1. PbSnAs2, ultrathin sheet: HSE06 (remark: doubtful) CBM depth below vacuum 3.33 eV
2. GaSbSe2Te, ultrathin sheet, biaxial strain ε∥ = +1.5%: PBEsol (remark: doubtful) CBM depth below vacuum 5.26 eV
3. Sn2Ge2P2IBr, ultrathin sheet, biaxial strain ε∥ = +0.75%: r2SCAN (remark: doubtful: the k-points may have missed a band edge, or a crossing of bands) CBM depth below vacuum 4.24 eV
4. SnBiSbS4, ultrathin sheet: PBE (remark: doubtful) CBM depth below vacuum 5.18 eV
5. WMoTe4, ultrathin sheet, uniaxial ΔL/L0 = +1.5% along the in-plane direction orthogonal to a shortest lattice vector: PBE CBM depth below vacuum 3.67 eV
6. InSbSTe2, ultrathin sheet: PBEsol (remark: doubtful) CBM depth below vacuum 4.37 eV
7. CaSn3O4, ultrathin sheet, biaxial strain ε∥ = +3%: r2SCAN (remark: doubtful) CBM depth below vacuum 2.87 eV
8. GaTe, ultrathin sheet: PBEsol CBM depth below vacuum 3.82 eV
9. Ga3TeSeS, sheet, +0.75% biaxial strain in its plane: LDA CBM depth below vacuum 4.11 eV
10. GeSSe, ultrathin sheet, biaxial strain ε∥ = -1.6%: r2SCAN (remark: doubtful) CBM depth below vacuum 5.45 eV
11. MoSeS, ultrathin sheet: r2SCAN+rVV10 (remark: doubtful) CBM depth below vacuum 3.84 eV
12. Bi2Te3, sheet: HSE06 CBM depth below vacuum 4.07 eV
13. Sb2Te3, ultrathin sheet, biaxial strain ε∥ = +3%: PBE+D3(BJ) CBM depth below vacuum 4.60 eV
14. Sb4S3SeTe2, ultrathin sheet: PBEsol (remark: doubtful) CBM depth below vacuum 4.57 eV
15. CdGeCl6, ultrathin sheet: HSE06@PBE CBM depth below vacuum 4.64 eV
16. Bi3SbTe6, ultrathin sheet, uniaxially strained by +2% along a shortest lattice vector: r2SCAN CBM depth below vacuum 4.53 eV